Calculated properties

the reaction SiH2Cl2* → SiH2Cl* + Cl* on Mo(111) by rev-vdW-DF2 (remark: this method missed its lab check; it probably has a faster way to split) => barrier height from the adsorbed reactant to the transition state 0.04 eV, transition-state energy relative to the gas-phase reactant -1.96 eV
amorphous InGaZnO4, Ga atom (neighbours O at 1.85, 1.85 and 1.90 Å; H at 1.60 Å; nearest metal Zn at 3.05 Å; 1.6 Å from the defect) at an O vacancy holding one H (charge +1; as H on metal; the missing O was bonded to 1 Ga and 2 Zn; nearest metals Ga at 1.7 Å, Zn at 2.2 Å, Zn at 2.3 Å, Ga at 3.2 Å and Ga at 3.4 Å) by r2SCAN ΔSCF (remark: not checked against measurements; a learned potential made the glass; without the cell's charged background, about 0.2 eV higher per unit of positive charge) => EB(Ga 2p) − ⟨EB(Ga 2p, defect-free film)⟩ 0.07 eV
one Sb atom replacing one Si atom 2.7 Å under the Si-terminated (011) face of IrSi, c > a > b cell setting by rev-vdW-DF2 => height h of Sb above the top atoms of the bare surface -2.48 angstrom, distance of Sb from the ideal lattice position 0.20 angstrom, d_min(Sb–Ir) 2.56 angstrom, d_min(Sb–Si) 2.94 angstrom, Bader charge on Sb 0.91 e, maximum host-atom displacement 0.45 angstrom
H2S adsorbed on amorphous SiO2 with 2.1 OSiMe3 and 2.1 OH per nm², coverage 0.69 per nm², intact by RPA@PBEsol//r2SCAN+rVV10 (remark: not checked against measurements; one small patch, and a learned potential made the glass; the surface is metastable, as it has a lower form) => adsorption energy E_ads (negative = exothermic) -0.24 eV
tetragonal PbTiO3, W incorporated on the Pb sublattice (W_Pb) by r2SCAN with HSE06 band edges (remark: spin-orbit coupling matters here, and is left out; less sure for a partly filled d or f shell; the host's gap is unsure) => (+4/+3) charge transition level above the VBM 1.00 eV, (+4/+3) charge transition level below the CBM 2.06 eV, (+3/+2) charge transition level above the VBM 2.00 eV, (+3/+2) charge transition level below the CBM 1.05 eV
Al3Sc in Pm-3m, No. 221, interstitial N diffusion, N2 atmosphere at 1 bar, treated as a dilute solid solution with no compound precipitation by r2SCAN + harmonic transition-state theory (remark: not checked against measurements; beyond the dilute limit, so only a formal value) => log10 P (permeability in atoms/m/s, T = 100 °C) 12.1, log10 P (permeability in atoms/m/s, T = 400 °C) 14.7, log10 P (permeability in atoms/m/s, T = 800 °C) 16.0
Na (single atom) / free-standing pristine 1L 1T-ZrS2, transition-state structure for through-plane migration across the sheet by r2SCAN+rVV10 => d⊥ from the sheet mid-plane 0.01 angstrom, Bader charge of Na 0.81 e, shortest Na-S distance 2.64 angstrom, shortest Na-Zr distance 2.66 angstrom, structural deformation energy of the sheet 3.21 eV
bixbyite In2O3 in Ia-3, No. 206, O self-interstitial (O_i), charge 0, atom: O with 1 O at 1.50 Å and 3 In at 2.13 to 2.23 Å, bonded to the defect's own O by r2SCAN ΔSCF (remark: such values missed their lab check) => binding-energy shift of the O 1s photoemission peak from its position in the defect-free material 2.11 eV, initial-state component of the oxygen 1s XPS chemical shift, referenced to the defect-free host 1.73 eV, final-state term of the O 1s CLS (referenced to the defect-free bulk) 0.38 eV
the reaction SiCl3CH3* → SiCl2CH3* + Cl* on Si-terminated C54-TiSi2(111) by harmonic transition-state theory on rev-vdW-DF2 (remark: this method missed its lab check on barriers) => log₁₀ of the forward rate constant kf (s⁻¹) at 200 °C 4.8, log₁₀ of the forward rate constant kf (s⁻¹) at 300 °C 6.1, log₁₀ of the forward rate constant kf (s⁻¹) at 400 °C 7.0, log10 of the reverse reaction rate per site in s⁻¹ at unit coverages and 300 °C 2.1, log10 of the reaction probability per incident gas molecule at 300 °C -7.0
dissociation of adsorbed cyclo[CH(CH2CH3)CH2CH2CH2CH2] into cyclo[C(CH2CH3)CH2CH2CH2CH2]* and H* on Al/Co-terminated CoAl(110) by RPBE//rev-vdW-DF2 (remark: not checked against measurements) => ΔE_rxn (species adsorbed separately) 0.67 eV
the reaction BH2F* → BH2* + F* on Rh(211) by harmonic transition-state theory on optB88-vdW//rev-vdW-DF2 (remark: the same calculation in rev-vdW-DF2 missed its lab check on barriers; only an estimate, as no saddle converged) => log₁₀ of the forward rate constant kf (s⁻¹) at 200 °C -8.6, log₁₀ of the forward rate constant kf (s⁻¹) at 300 °C -4.8, log₁₀ of the forward rate constant kf (s⁻¹) at 400 °C -2.1, log10 of the reverse reaction rate per site in s⁻¹ at unit coverages and 300 °C -0.3, log10 of the reaction probability per incident gas molecule at 300 °C -3.9
Gd-doped rocksalt Ga0.75Sc0.25N with 12.5% of the cation sites substituted, cell and ions relaxed to zero stress, single Ga30Sc12Gd6N48 SQS cell by r2SCAN+rVV10 => average volume per cation 21.95 Å³
1T-HfS2, interstitial Ta (Ta_i) by r2SCAN+rVV10 with HSE06 band edges (remark: a lower state may be missing; spin-orbit coupling matters here, and is left out; less sure for a partly filled d or f shell) => (+3/+2) charge transition level above the VBM 1.09 eV, (+3/+2) charge transition level below the CBM 0.77 eV, (+2/+1) charge transition level above the VBM 1.35 eV, (+2/+1) charge transition level below the CBM 0.50 eV
surface step CH2NH(ads) → CH2N(ads) + H(ads) on CsCl-structured RuSi(110) with mixed Ru/Si termination by r2SCAN+rVV10//rev-vdW-DF2 (remark: the same calculation in rev-vdW-DF2 missed its lab check) => barrier height from the adsorbed reactant to the transition state 0.83 eV, transition-state energy relative to the gas-phase reactant -0.56 eV
the gas-phase dissociative ionization e⁻ + ZnEt2(OH2) → ZnEt2⁺ + H2O + 2 e⁻ by ωB97M-V//ωB97X-D3(BJ) (remark: not checked against measurements) => minimum energy thermochemically required for the reaction at 0 K 8.42 eV
pseudomorphic Au on Hf(0001) by RPBE (remark: the same calculation in r2SCAN+rVV10 missed its lab check on wetting; the slab's magnetism may be an artefact) => ΔE per atom for adding monolayer 1 from unstrained bulk metal (< 0 for wetting) -1.10 eV, ΔEf (ML 2) per atom vs. unstrained bulk metal 0.05 eV, ΔEf (ML 3) per atom vs. unstrained bulk metal 0.19 eV, areal energy cost of depositing the first monolayer from the bulk metal (negative if favorable) -1.94 J m⁻², per-atom atomization energy of the first adsorbed monolayer, to free atoms and the bare substrate 3.55 eV, burial energy per atom of the first monolayer, below the substrate's top layer 0.74 eV